Computed values

* K2LiCoCl6 (P-3m1): r2SCAN+U+rVV10 EFG V$_{zz}$ (Cl) 16.6 ×10²¹ V/m², asymmetry parameter of the electric field gradient at Cl 0.11, modulus of the chlorine nuclear quadrupole coupling e²Qq/h 32.8 MHz, Cl NQR frequency ν$_{NQR}$ (highest line) 16.4 MHz
* AgSbSe$_2$ (C2/c, no. 15): r2SCAN+rVV10 EFG V$_{zz}$ (Sb) -14.8 ×10²¹ V/m², asymmetry parameter of the electric field gradient at Sb 0.29, modulus of the antimony nuclear quadrupole coupling e²Qq/h 195 MHz, Sb NQR frequency ν$_{NQR}$ (highest line) 57.4 MHz
* VAgRb$_2$S$_4$ (Fddd, no. 70): r2SCAN+rVV10 EFG V$_{zz}$ (V) 1.71 ×10²¹ V/m², asymmetry parameter of the electric field gradient at V 0.66, modulus of the vanadium nuclear quadrupole coupling e²Qq/h 2.15 MHz, V NQR frequency ν$_{NQR}$ (highest line) 0.439 MHz, EFG V$_{zz}$ (S) -4.11 ×10²¹ V/m², asymmetry parameter of the electric field gradient at S 0.91
* MnSn2SbO8 (Cmmm): r2SCAN+U EFG V$_{zz}$ (Sb) -3.20 ×10²¹ V/m², asymmetry parameter of the electric field gradient at Sb 0.14, modulus of the antimony nuclear quadrupole coupling e²Qq/h 42.0 MHz, Sb NQR frequency ν$_{NQR}$ (highest line) 12.5 MHz
* CrV2O6 (P-1): r2SCAN+U EFG V$_{zz}$ (Cr) -0.47 ×10²¹ V/m², asymmetry parameter of the electric field gradient at Cr 0.70, modulus of the chromium nuclear quadrupole coupling e²Qq/h 1.72 MHz, Cr NQR frequency ν$_{NQR}$ (highest line) 0.926 MHz
* Zr5Ru4Ga (P4/mmm): r²SCAN EFG V$_{zz}$ (Ga) -1.73 ×10²¹ V/m², asymmetry parameter of the electric field gradient at Ga 0.00, modulus of the gallium nuclear quadrupole coupling e²Qq/h 7.14 MHz, Ga NQR frequency ν$_{NQR}$ (highest line) 3.57 MHz
* Ta$_4$ScC$_4$ (I4/m, no. 87): r²SCAN EFG V$_{zz}$ (Sc) 6.71 ×10²¹ V/m², asymmetry parameter of the electric field gradient at Sc 0.00, modulus of the scandium nuclear quadrupole coupling e²Qq/h 35.7 MHz, Sc NQR frequency ν$_{NQR}$ (highest line) 7.64 MHz, EFG V$_{zz}$ (Ta) 15.5 ×10²¹ V/m², asymmetry parameter of the electric field gradient at Ta 0.13
* Sn$_3$Rh$_6$LaSi (P$\bar{6}$m2, no. 187): r²SCAN EFG V$_{zz}$ (La) -4.25 ×10²¹ V/m², asymmetry parameter of the electric field gradient at La 0.00, modulus of the lanthanum nuclear quadrupole coupling e²Qq/h 21.2 MHz, La NQR frequency ν$_{NQR}$ (highest line) 4.53 MHz, EFG V$_{zz}$ (Sn) 12.0 ×10²¹ V/m², asymmetry parameter of the electric field gradient at Sn 0.56
* cubic V$_2$ZrO$_7$ (Pa$\bar{3}$, no. 205): r²SCAN EFG V$_{zz}$ (Zr) 0.41 ×10²¹ V/m², asymmetry parameter of the electric field gradient at Zr 0.00, modulus of the zirconium nuclear quadrupole coupling e²Qq/h 1.74 MHz, Zr NQR frequency ν$_{NQR}$ (highest line) 0.523 MHz, EFG V$_{zz}$ (V) 2.34 ×10²¹ V/m², asymmetry parameter of the electric field gradient at V 0.00
* Ca3LuTi4O12 (Pm): r2SCAN+U EFG V$_{zz}$ (Lu) -13.3 ×10²¹ V/m², asymmetry parameter of the electric field gradient at Lu 0.25, modulus of the lutetium nuclear quadrupole coupling e²Qq/h 1124 MHz, Lu NQR frequency ν$_{NQR}$ (highest line) 239 MHz
* IrBaP (P2$_1$3, no. 198): r²SCAN EFG V$_{zz}$ (Ba) -7.29 ×10²¹ V/m², asymmetry parameter of the electric field gradient at Ba 0.00, modulus of the barium nuclear quadrupole coupling e²Qq/h 41.6 MHz, Ba NQR frequency ν$_{NQR}$ (highest line) 20.8 MHz, EFG V$_{zz}$ (P) 2.45 ×10²¹ V/m², asymmetry parameter of the electric field gradient at P 0.00
* Sr4AuBi2 (R-3m): r2SCAN+rVV10 EFG V$_{zz}$ (Bi) 0.93 ×10²¹ V/m², asymmetry parameter of the electric field gradient at Bi 0.00, modulus of the bismuth nuclear quadrupole coupling e²Qq/h 9.52 MHz, Bi NQR frequency ν$_{NQR}$ (highest line) 1.59 MHz
* Rb$_3$SbH$_2$ (P$\bar{1}$, no. 2): r2SCAN+rVV10 EFG V$_{zz}$ (Sb) 43.3 ×10²¹ V/m², asymmetry parameter of the electric field gradient at Sb 0.06, modulus of the antimony nuclear quadrupole coupling e²Qq/h 569 MHz, Sb NQR frequency ν$_{NQR}$ (highest line) 171 MHz
* In$_5$LiI$_6$ (C2/m, no. 12): r2SCAN+rVV10 EFG V$_{zz}$ (Li) 0.099 ×10²¹ V/m², asymmetry parameter of the electric field gradient at Li 0.14, modulus of the lithium nuclear quadrupole coupling e²Qq/h 0.096 MHz, Li NQR frequency ν$_{NQR}$ (highest line) 0.048 MHz
* Ca$_3$Na$_2$Br$_6$Cl$_2$ (R$\bar{3}$m, no. 166): r2SCAN+rVV10 EFG V$_{zz}$ (Na) -0.29 ×10²¹ V/m², asymmetry parameter of the electric field gradient at Na 0.00, modulus of the sodium nuclear quadrupole coupling e²Qq/h 0.739 MHz, Na NQR frequency ν$_{NQR}$ (highest line) 0.369 MHz, EFG V$_{zz}$ (Ca) -0.60 ×10²¹ V/m², asymmetry parameter of the electric field gradient at Ca 0.12
* NiC$_6$N$_2$H$_4$Br$_2$ (Pmc2$_1$, no. 26): r2SCAN+rVV10 EFG V$_{zz}$ (Ni) -5.88 ×10²¹ V/m², asymmetry parameter of the electric field gradient at Ni 0.04, modulus of the nickel nuclear quadrupole coupling e²Qq/h 23.0 MHz, Ni NQR frequency ν$_{NQR}$ (highest line) 11.5 MHz
* AlCu$_2$Ba$_2$F$_{11}$ (P3$_2$, no. 145): r2SCAN+U EFG V$_{zz}$ (Al) 0.43 ×10²¹ V/m², asymmetry parameter of the electric field gradient at Al 0.86, modulus of the aluminum nuclear quadrupole coupling e²Qq/h 1.51 MHz, Al NQR frequency ν$_{NQR}$ (highest line) 0.409 MHz
* TcSrBa$_2$O$_6$ (P2$_1$/c, no. 14): r²SCAN EFG V$_{zz}$ (Ba) -4.61 ×10²¹ V/m², asymmetry parameter of the electric field gradient at Ba 0.53, modulus of the barium nuclear quadrupole coupling e²Qq/h 26.3 MHz, Ba NQR frequency ν$_{NQR}$ (highest line) 13.8 MHz, EFG V$_{zz}$ (Sr) -2.70 ×10²¹ V/m², asymmetry parameter of the electric field gradient at Sr 0.40
* C$_9$H$_{13}$CuN$_4$S$_4$ (P$\bar{1}$, no. 2): r2SCAN+rVV10 EFG V$_{zz}$ (Cu) -5.96 ×10²¹ V/m², asymmetry parameter of the electric field gradient at Cu 0.30, modulus of the copper nuclear quadrupole coupling e²Qq/h 31.7 MHz, Cu NQR frequency ν$_{NQR}$ (highest line) 16.1 MHz
* Pd$_4$Ge (P$\bar{1}$, no. 2): r²SCAN EFG V$_{zz}$ (Ge) 5.43 ×10²¹ V/m², asymmetry parameter of the electric field gradient at Ge 0.39, modulus of the germanium nuclear quadrupole coupling e²Qq/h 25.7 MHz, Ge NQR frequency ν$_{NQR}$ (highest line) 4.23 MHz
* VNiPt4 (C2/m): r²SCAN EFG V$_{zz}$ (V) 2.23 ×10²¹ V/m², asymmetry parameter of the electric field gradient at V 0.08, modulus of the vanadium nuclear quadrupole coupling e²Qq/h 2.81 MHz, V NQR frequency ν$_{NQR}$ (highest line) 0.601 MHz, EFG V$_{zz}$ (Ni) -1.57 ×10²¹ V/m², asymmetry parameter of the electric field gradient at Ni 0.45
* BiSnBa$_2$As (P2$_1$/m, no. 11): r2SCAN+rVV10 EFG V$_{zz}$ (As) 16.7 ×10²¹ V/m², asymmetry parameter of the electric field gradient at As 0.03, modulus of the arsenic nuclear quadrupole coupling e²Qq/h 126 MHz, As NQR frequency ν$_{NQR}$ (highest line) 63.0 MHz
* C$_{14}$H$_{11}$NO$_2$ (P$\bar{1}$, no. 2): r2SCAN+rVV10 EFG V$_{zz}$ (N) -4.20 ×10²¹ V/m², asymmetry parameter of the electric field gradient at N 0.87, modulus of the nitrogen nuclear quadrupole coupling e²Qq/h 2.07 MHz, N NQR frequency ν$_{NQR}$ (highest line) 2.01 MHz
* Tl$_2$PdEu (Cmcm, no. 63): r²SCAN EFG V$_{zz}$ (Eu) 8.76 ×10²¹ V/m², asymmetry parameter of the electric field gradient at Eu 0.57, modulus of the europium nuclear quadrupole coupling e²Qq/h 191 MHz, Eu NQR frequency ν$_{NQR}$ (highest line) 54.3 MHz, EFG V$_{zz}$ (Pd) 5.46 ×10²¹ V/m², asymmetry parameter of the electric field gradient at Pd 0.05
* TlPbO2Br (P21/m): r2SCAN+rVV10 EFG V$_{zz}$ (Tl) 16.3 ×10²¹ V/m², asymmetry parameter of the electric field gradient at Tl 0.97, EFG V$_{zz}$ (Pb) -16.4 ×10²¹ V/m², asymmetry parameter of the electric field gradient at Pb 0.85, EFG V$_{zz}$ (Br) 34.5 ×10²¹ V/m², asymmetry parameter of the electric field gradient at Br 0.12
* Pd$_5$Te$_2$ (C2/c, no. 15): r²SCAN EFG V$_{zz}$ (Te) 6.42 ×10²¹ V/m², asymmetry parameter of the electric field gradient at Te 0.42
* Cr$_2$Ce$_2$Si$_2$C (C2/m, no. 12): r²SCAN EFG V$_{zz}$ (C) -3.08 ×10²¹ V/m², asymmetry parameter of the electric field gradient at C 0.38
* WSr$_3$N$_3$ (P6$_3$/m, no. 176): r²SCAN EFG V$_{zz}$ (N) 4.47 ×10²¹ V/m², asymmetry parameter of the electric field gradient at N 0.86, modulus of the nitrogen nuclear quadrupole coupling e²Qq/h 2.21 MHz, N NQR frequency ν$_{NQR}$ (highest line) 2.13 MHz
* Ni$_6$YAs$_4$ (P$\bar{6}$m2, no. 187): r²SCAN EFG V$_{zz}$ (Y) -4.44 ×10²¹ V/m², asymmetry parameter of the electric field gradient at Y 0.00
* LiB$_{15}$ (Imma, no. 74): r²SCAN EFG V$_{zz}$ (Li) 0.09 ×10²¹ V/m², asymmetry parameter of the electric field gradient at Li 0.25, modulus of the lithium nuclear quadrupole coupling e²Qq/h 0.084 MHz, Li NQR frequency ν$_{NQR}$ (highest line) 0.042 MHz
* Ru$_2$SrO$_6$ (P6$_3$/mcm, no. 193): r²SCAN EFG V$_{zz}$ (Sr) -4.02 ×10²¹ V/m², asymmetry parameter of the electric field gradient at Sr 0.00, modulus of the strontium nuclear quadrupole coupling e²Qq/h 29.6 MHz, Sr NQR frequency ν$_{NQR}$ (highest line) 4.94 MHz, EFG V$_{zz}$ (Ru) 4.84 ×10²¹ V/m², asymmetry parameter of the electric field gradient at Ru 0.00
* ThCs$_4$O$_4$ (C2/m, no. 12): r2SCAN+rVV10 EFG V$_{zz}$ (Th) 55.5 ×10²¹ V/m², asymmetry parameter of the electric field gradient at Th 0.10, modulus of the thorium nuclear quadrupole coupling e²Qq/h 4172 MHz, Th NQR frequency ν$_{NQR}$ (highest line) 1249 MHz